HSE06+SOC predicts that Si0.8125Ge0.1875/Si0.0625Ge0.90625Sn0.03125 on Si0.5Ge0.5(110) has an electron barrier from Si0.8125Ge0.1875 into Si0.0625Ge0.90625Sn0.03125 of 0.236 eV, a hole barrier from Si0.8125Ge0.1875 into Si0.0625Ge0.90625Sn0.03125 of -0.731 eV, a calculated band gap of Si0.8125Ge0.1875 of 0.988 eV and a calculated band gap of Si0.0625Ge0.90625Sn0.03125 of 0.493 eV. r2SCAN+rVV10 predicts that P63/mmc Zr(0001) on I4/mcm Nb5Ge3(101), fit 3 has a work of separation per unit area of 3.66 J/m², a minimum distance across the interface d_min of 2.60 angstrom and a contact potential difference (CPD) of 0.223 eV. r2SCAN gives the (100) surface of PaN in Fm-3m a specific surface energy of 1.90 J/m². r2SCAN+rVV10 predicts that Pa-3 MgSe2(100) on Pa-3 ZnSe2(100) has a work of separation per unit area of 0.894 J/m², a minimum distance across the interface d_min of 2.66 angstrom and an interfacial dipole of -0.0960 eV. r2SCAN+rVV10 gives Fm-3m MgO(100) covered by P63/mmc Ho(0001) a minimum distance across the interface d_min of 2.35 angstrom and an interfacial dipole of 2.14 eV. r2SCAN+rVV10 gives P63/mmc Ti2InN(10-10) covered by P42/mnm IrO2(100), coincidence cell 2 a work of separation per unit area of 3.84 J/m², a minimum distance across the interface d_min of 1.87 angstrom and a contact potential difference (CPD) of 2.30 eV. r2SCAN+rVV10 gives Fm-3m PbS(111) covered by Fm-3m SrCl2(111) a work of separation per unit area of 0.180 J/m², a minimum distance across the interface d_min of 3.44 angstrom and an interfacial dipole of 0.206 eV. r2SCAN+rVV10 with HSE06 band edges gives the Fm-3m Li2O(111)/P63/mmc LiNbO2(0001) heterojunction a hole barrier from Li2O into LiNbO2 of -2.50 eV and an electron barrier from LiNbO2 into Li2O of 1.80 eV. r2SCAN gives DyIr3Si2 in Imma a density ρ of 13.83 g/cm3, an energy above the lowest-energy combination of other phases of 32 meV per atom and a DOS(E_F) of 0.22 per eV per atom. r2SCAN predicts that BAs(001) covered by Al has a γ_int of 0.878 J/m². HSE06+SOC gives the junction between In0.4375Ga0.5625As and In0.25Al0.75P on a (001) In0.25Ga0.75As substrate an electron barrier from In0.4375Ga0.5625As into In0.25Al0.75P of 0.339 eV, a hole barrier from In0.4375Ga0.5625As into In0.25Al0.75P of 0.755 eV, a calculated band gap of In0.4375Ga0.5625As of 0.747 eV and a calculated band gap of In0.25Al0.75P of 1.84 eV. r2SCAN predicts that GaP(001) covered by TiAl has a γ_int of 0.366 J/m². HSE06 predicts that InMgF3 in No. 221 has a calculated direct band gap of 4.05 eV and a calculated band gap in the presence of spin-orbit coupling of 3.65 eV. r2SCAN+rVV10 predicts that Fd-3m TiW(100) [bcc (100)] on F-43m BAs(100), fit 2 has a minimum distance across the interface d_min of 2.24 angstrom. r2SCAN+rVV10 predicts that P63/mmc InSe(0001) covered by P6/mmm YbSi2(11-20) (remark: this method failed a lab check: work of separation) has a work of separation per unit area of 0.490 J/m². r2SCAN+rVV10 gives Fm-3m CaS(100) covered by Fm-3m YP(100) a minimum distance across the interface d_min of 2.85 angstrom and an interfacial dipole of 0.765 eV. r2SCAN+rVV10 predicts that P-31c Ti3O(10-10) covered by P63/mmc Mg(10-10) has a work of separation per unit area of 2.25 J/m², a minimum distance across the interface d_min of 2.04 angstrom and a contact potential difference (CPD) of 0.425 eV. r2SCAN+rVV10 predicts that Cmcm TiSi2(010) covered by Pm-3n Nb3Ge(100) has a work of separation per unit area of 4.13 J/m², a minimum distance across the interface d_min of 2.55 angstrom and a contact potential difference (CPD) of -1.68 eV. r2SCAN+rVV10 gives P-3m1 Pd3P2S8(0001) covered by Cmcm CaSO4(100) a work of separation per unit area of 0.133 J/m², a minimum distance across the interface d_min of 3.00 angstrom and an interfacial dipole of 0.565 eV. r2SCAN+rVV10 with HSE06 band edges predicts that Immm V3B4(001)/Pm-3m BaSnO3(100) (remark: this method failed a lab check: a barrier's change between two metals on one substrate) has an electron injection barrier of -0.869 eV and a hole injection barrier of 3.45 eV. HSE06 predicts that MnZnO2 in No. 156 has a calculated band gap of 1.70 eV. r2SCAN+rVV10 with HSE06 band edges gives R-3m KYS2(0001) on R-3m RbLuSe2(0001) a hole barrier from KYS2 into RbLuSe2 of -0.928 eV and an electron barrier from RbLuSe2 into KYS2 of -0.331 eV. r2SCAN+rVV10 gives P63/mmc Hf(10-10) covered by Fm-3m Cu(100) a work of separation per unit area of 3.68 J/m², a minimum distance across the interface d_min of 2.54 angstrom and a contact potential difference (CPD) of 0.671 eV. r2SCAN+rVV10 with HSE06 band edges gives Pm-3m NbIr3(100)/P42/nmc ZrO2(001) (remark: this method failed a lab check: a barrier's change between two metals on one substrate) an electron injection barrier of 0.802 eV and a hole injection barrier of 4.89 eV. r2SCAN+rVV10 gives Pm-3m PrHg(100) covered by Fm-3m Rh(100), coincidence cell 3 a work of separation per unit area of 4.39 J/m², a minimum distance across the interface d_min of 2.91 angstrom and a contact potential difference (CPD) of 1.95 eV. r2SCAN gives Al4Ga2NbZr in No. 99 a calculated band gap of 0.00 eV. r2SCAN+rVV10 with HSE06 band edges gives Fd-3m Si(100) on Cmcm InPO4(011) a hole barrier from Si into InPO4 of 2.89 eV and an electron barrier from InPO4 into Si of -0.520 eV. r2SCAN gives Mn2MgCa2As2O2 in No. 139 a formation energy of -1.85 eV atom⁻¹. r2SCAN+rVV10 gives Y3Si2Te2 in No. 187 (partner: Mg(0001)) an interfacial adhesion work W_adh with Mg(0001) at the r²SCAN+rVV10 level of 1.70 J/m². r2SCAN+rVV10 predicts that P63/mmc InGaO3(0001) covered by Fm-3m CaS(100) has a work of separation per unit area of 0.731 J/m², a minimum distance across the interface d_min of 2.27 angstrom and an interfacial dipole of -0.699 eV. r2SCAN+rVV10 with HSE06 band edges gives the F-43m GaAs(110)/I4/mmm Sm2O2Te(103) heterojunction (remark: 4f levels left out) a hole barrier from GaAs into Sm2O2Te of 0.334 eV and an electron barrier from Sm2O2Te into GaAs of -0.385 eV. r2SCAN+rVV10 with HSE06 band edges gives HfSSe/PtSeTe bilayer (remark: unreliable, as it has next to no gap) an electron barrier from PtSeTe into HfSSe of -0.964 eV.